crystal  symmetry  case  theory  remark  result
OSiMe3- and OH-terminated amorphous SiO₂ (2.1 and 2.1 per nm², respectively)  -  C atom (in C11H20O2; bonded to 2 C and O) of reacted 2,2,6,6-tetramethyl-3,5-heptanedione (enol) (turned into C12H23O2 (with CH3 from the slab, on Si)), surface coverage 0.69 nm⁻²  HSE06 ΔSCF on r²SCAN+rVV10 geometries  its lab check passed, but had no case like this; one small patch, and a learned potential made the glass; the surface is metastable, as it has a lower form; other products may be lower  binding energy E_b of the carbon 1s level with respect to the vacuum level of the surface without adsorbates (calibrated to one measured line) 290.63 eV
I-covered Si(111) at 5.2 I atoms/nm², starting from the clean (2×2) reconstruction with adatoms and rest atoms  -  removal of one surface atom as SiI(g), periodic surface cell, 1.53 nm² in area  rev-vdW-DF2//r²SCAN+rVV10  not checked against measurements; a rebuilt layer, which a real surface needn't reach; an upper bound  energy required for removal at the least strongly held site found, any ligands being taken from the surface 3.80 eV
surface reaction CHCHC* → CHCC* + H* over ZrSi₂(021), Si-terminated, axes c < a < b  -  -  optB88-vdW//rev-vdW-DF2  the same calculation in rev-vdW-DF2 missed its lab check; a much lower path may exist  forward activation barrier from the adsorbed reactant 1.52 eV
fluorinated m-HfO₂(001) with 7.6 bridging F/nm²  -  C atom (bonded to 3 H and N; one of 2 alike) of intact adsorbed HNMe2, surface coverage 0.95 nm⁻²  r²SCAN+rVV10  one of several forms of this termination; the surface is metastable, as it has a lower form  internuclear distance of the carbon-hydrogen bond 1.09 angstrom; internuclear distance of the carbon-nitrogen bond 1.47 angstrom; height z (z = 0 at the top heavy atom of the adsorbate-free surface) 1.7 angstrom
Co(CH₂CHCH₂)(CO)₂ + CH₃OH → CoH(CH₂CHCH₂)(CH₃O)(CO)₂ (gas phase, oxidative addition)  -  -  r²SCAN-D4//ωB97X-D3(BJ)  the same calculation in ωB97M-V missed its lab check on activation energies  ΔH‡ (298 K, singlet path, vs. separated reactants) 96.1 kJ/mol
amorphous InGaZnO4 with 6.9 OH per nm²  -  band of the Si-O stretch of OH bonded to Si (mixed with the bend of OH bonded to Ga and In; bend of OH bonded to two Zn; one mode per cell) at the reacting site after the step O-SiH3* + H2O → O-SiH2(OH)* + H2 (earlier: SiH3(NiPr2) binds at O-H and loses NiPr2 as HNiPr2), 1.2 nm² cell  r²SCAN+rVV10  one small patch, and a learned potential made the glass; the product may have lower forms  mean internuclear distance r of the bonds taking part in the stretch 1.629 angstrom; Cartesian IFC between the bonded atoms in the bond direction 26.6 eV/Å²; contribution of the assigned motion to the band 36 %
amorphous oxide of In and Ga in the atomic ratio 1:5  -  Ga atom (bonded to 5 O at 1.92 to 1.96 Å), pristine, quenched model 7  r²SCAN  such values missed their lab check; a learned potential made the glass  ⁷¹Ga quadrupolar coupling constant C_Q 18.7 MHz; EFG asymmetry parameter η 0.69
near-interfacial V_O in model 2 of an amorphous HfO₂/SiO₂ bilayer, both layers amorphous  -  1.2 Å into the amorphous SiO2 from interface 1, total charge 0, reaction: Si-Si + H2 → Si-H + H-Si  HSE06  one path at one site in one model; an end point may not be fully relaxed; may include a change elsewhere in the stack; not checked against measurements  ΔE_IS vs. neutral site + H₂(g) -0.01 eV; transition-state energy, E_TS, with the bare neutral site and H₂ in the gas phase as the energy zero 2.51 eV
diffusion of the pair of substitutional As and a vacancy on Si sites along the (011) twin boundary in MnP-type NiSi  -  -  PBEsol  not checked against measurements  segregation energy relative to the same defect in bulk NiSi (negative = favourable) -0.26 eV
MgO (magnesium oxide)  Fm3̄m, no. 225  Ga–H defect pair (Ga_{Mg}–Hᵢ), charge +1, spin 1/2, about C4v symmetry, nucleus: Mg with 6 O at 1.93 to 2.12 Å, 2.97 Å from the atom with the most spin  DD-PBE0 on HSE06 geometries  this charge is never the stable one; the isotropic part lacks core polarization  isotropic hyperfine constant a(²⁵Mg) -8.58 MHz; axial component b of the ²⁵Mg hyperfine tensor (A_∥ = A_iso + 2b) -0.75 MHz
transition state of the gas-phase ligand exchange Rh(EtCp)(CO)2 + AlCl3 → RhCl(CO)2 + Al(EtCp)Cl2  -  step 2 of the 2-step path with 2S+1 = 1  ωB97X-D3(BJ)  -  imaginary frequency magnitude 72 cm⁻¹; Rh–Cl bond length (additional bond between the reactants) 2.58 angstrom; Mayer bond order for the additional inter-reactant Rh-Cl bond 0.40; net charge of the first reactant fragment from Hirshfeld population analysis 0.13 e
bare Al(111)  -  N atom (bonded to 2 C and Sn; one of 2 alike) of intact adsorbed Sn(NMe2)4, coverage 0.91 per nm²  r²SCAN ΔSCF on r²SCAN+rVV10 geometries  not checked against measurements; partly dissociated, with a bond stretched by over 18%; at best metastable, as a reacted form is lower  ΔE_B(N 1s), initial-state part (vs. N bound to 2 C and Sn in gas-phase Sn(NMe2)4, adsorbate-free surface WF added) 0.16 eV